Calculated properties

We ran HSE06 on r2SCAN geometries on As substituting for C at the (111) coherent twin boundary in C (Fd-3m, #227) (charge state 0, with its electron or hole retained, as under heavy doping) (remark: not checked against measurements; the cell has little or no gap) and found that its E_seg at the site nearest the fault plane, negative for binding is -0.156 eV.
We ran HSE06 on zinc-site copper (Cu_Zn) in wurtzite ZnO (charge 0, spin 1/2, about Cs symmetry, nucleus: O with 3 Zn at 1.96 to 1.98 Å and 1 Cu at 1.99 Å, 1.99 Å from the atom with the most spin, mean of 2 alike) (remark: its structure isn't quite that of the measured centre) and found that its ¹⁷O hyperfine coupling (Axx + Ayy + Azz)/3 is -7.90 MHz, its anisotropic ¹⁷O hyperfine coupling constant b (A∥ = a + 2b) is -5.58 MHz, its spin density integrated over the atom's Voronoi cell is 0.027 electrons, its s-projected spin magnetization within the atom's PAW sphere is 0.001 electrons and its atomic p spin population ρp (PAW sphere) is 0.024 electrons.
When amorphous HfO2 with 6.7 OH per nm², after replacing 5.0 OH per nm² by Cl (1.20 nm² cell) is calculated with r2SCAN+rVV10 (remark: a rebuilt layer, which a real surface needn't reach; from a provisional projection; one patch of a glass that a learned potential made), the mean Cl-Hf ICOHP for added Cl bonded to 2 Hf is -3.29 eV and the avg. Cl-Hf bond order from ICOBI, added Cl on 2 Hf is 0.49.
When a Zn atom (neighbours O at 1.95, 2.00, 2.02 and 2.02 Å; nearest metal Zn at 2.74 Å; 2.42 Å from the defect) at interstitial H (charge 0; as H on metal; nearest metals Zn at 1.7 Å, Zn at 1.7 Å, Zn at 2.4 Å, Zn at 2.7 Å and Zn at 2.8 Å) in indium zinc oxide (amorphous, 1 In per 5 Zn) is calculated with r2SCAN (remark: a learned potential made the glass; the isotropic part lacks core polarization; this form is never the stable one in HSE06), the ⁶⁷Zn isotropic hyperfine parameter A_iso is -8.1 MHz, the smallest-magnitude ⁶⁷Zn A-tensor principal component is -7.6 MHz, the intermediate-magnitude principal value of the ⁶⁷Zn hyperfine tensor is -8.2 MHz and the ⁶⁷Zn hyperfine tensor eigenvalue of greatest magnitude is -8.5 MHz.
We ran r2SCAN on an In atom (bonded to 6 O; 3.95 Å from the defect) at interstitial H (charge -1; as a hydroxyl; nearest metals Zn at 2.4 Å, Zn at 2.6 Å, In at 2.8 Å, In at 2.8 Å and In at 2.9 Å) in amorphous InGaZnO4 (remark: not checked against measurements; a learned potential made the glass; it may ionize in a larger cell; metals trap two of the electrons, and in HSE06 such forms are almost never as stable as charge +1; without the cell's charged background, about 0.2 eV higher per unit of positive charge; with the core hole its sign may differ) and found that its In 1s BE shift (initial state only) vs. mean In BE of the defect-free film is -0.27 eV and its initial-state In 1s core-level binding energy shift relative to the same atom in the defect-free structure is -0.01 eV.
We ran transition-state theory on rev-vdW-DF2//r2SCAN+rVV10 on the reaction [C4H9S]* + Ru(cymene)(chd) → [C4H9S]Ru(cymene)* + chd (Ru(cymene)(chd) = (1,3-cyclohexadiene)(p-cymene)ruthenium) at a full inhibitor layer of butanethiol (bound by BuSH → C4H9S* + ½ H2; 5.7 per nm²), less one molecule per cell, on clean Ru(0001) (supercell area 1.57 nm², p_gas = 10 Pa) (remark: not checked against measurements; from a constrained structure, not a true saddle; its electronic state is in doubt; the final products' energy is unknown; with estimated vibrations) and found that its log10(r_net / s⁻¹) per site at 150 °C, competing reactions neglected is -55.0, its log10(r_net / s⁻¹) per site at 250 °C, competing reactions neglected is -45.0 and its log10(r_net / s⁻¹) per site at 350 °C, competing reactions neglected is -38.2.
We ran r2SCAN+rVV10 on the reaction H* + H* → H2(g) (recombinative desorption; both atoms leave one Si atom) with both atoms from the first of two neighbouring top atoms that aren't dimerised (SiH-H and SiH-H) on H-terminated Si(001)-(2×1) under +1.5% in-plane strain (lateral cell area of 2.44 nm²) (remark: this method missed its lab check on barriers) and found that its forward activation energy is 1.97 eV and its ΔE‡_rev (adsorbed products) is 0.05 eV.
We ran r2SCAN on the N-terminated rock-salt TiN(111) / MnP-type NiSi(010) junction (listed from the bottom up, matched at 15:4 surface cells, strained by up to 3%, each crystal's close-packed rows turned from the last one's by 6°) (remark: this method missed its lab check; an idealized interface) and found that its work of adhesion (W_adh) between the lower TiN slab and the upper NiSi slab is 2.45 J m⁻².
We ran r2SCAN on a freestanding 1.81 nm thick membrane with (111) surface orientation, made of RuAl intermetallic (Pm-3m, #221) (21 atomic layers, Al-terminated on both sides, T = 300 K, transport along [1-21]) (remark: not checked against measurements) and found that its conductance per unit width in the ballistic limit is 19.1 G₀/nm, its G_ballistic/A is 0.817 ×10¹⁵ S/m², its ballistic conductance per area normalized to the bulk value is 0.597 and its fraction of bulk conductivity at the same constant scattering time is 0.363.
We ran RPBE on rescaled rev-vdW-DF2 geometries on W substituting for one Si atom at a depth of 3.3 Å in Ni/Si-terminated NiSi(010) (lattice constants ordered b < a < c) (remark: the same calculation in rev-vdW-DF2 missed its lab check on pure metals) and found that its substitutional formation energy E_form (W supplied by solid tungsten, Si removed to solid silicon) is 2.32 eV and its E_seg (vs. equivalent site 5.0 Å deep, negative when this site is preferred) is -0.81 eV.
We ran DD-RSH-CAM on Ru on Ga's site in GaAl7N8 (Cm) (an ordered alloy) and found that its emission linewidth at 300 K for hole capture by the 0 charge state is 0.62 eV.
When the reaction B-O + NH3 → B-NH2 + H-O of one molecule with one B-O bond in borosilicate glass with an atomic ratio B:Si = 4:15 (modeled as Si₃₀B₈O₇₂) (attack on B with 3 O ligands, at one bond of length 1.37 Å selected for a low TS, leaving O attached to 1 B and 1 Si at 124° relative to the bond) is calculated with PBE0-D3(BJ) on r2SCAN+rVV10 geometries (remark: barely checked against measurements; the glass is a bond-switching model; probably about 0.2 eV too low, to judge by coupled cluster on molecules), the ΔE‡ (relative to the separated gas molecule and glass) is 0.32 eV and the activation barrier ΔE‡ referenced to the molecule's most stable precursor state at the bond is 1.39 eV.